First-principles data

Compound; Symmetry; Method; ΔEf [eV atom⁻¹]; expt.
Rb2AgF4; I4/mmm; r²SCAN; -2.29; -
K2Pr4O2Cl9; P2_1/m, monoclinic; r2SCAN+rVV10; -2.81; -
NiSnTaO6; P4_2nm, tetragonal; r2SCAN+U; -2.09; -
Rb3CuCl4; Pmn2_1, orthorhombic; r2SCAN+rVV10; -1.79; -
P2N7H12Cl; P-1; r2SCAN+rVV10; -0.51; -
Ti5GaTe2; I4/mcm, tetragonal; r²SCAN; -0.60; -
MnPd12Sn3; P4/mmm; r²SCAN; -0.46; -
PbO; P2_12_12_1, orthorhombic; r²SCAN; -1.17; PbO (phase not stated): formation enthalpy = -219 kJ/mol (298 K)
TlAmBr3; Cmcm, orthorhombic; r2SCAN+rVV10; -1.61; -
K2ZnSiO4; Pca21; r²SCAN; -2.34; -
HgNp2Cl6; C2/m, monoclinic; r2SCAN+rVV10; -2.04; -
BaAgSb; P6_3/mmc, hexagonal; r2SCAN+rVV10; -0.93; -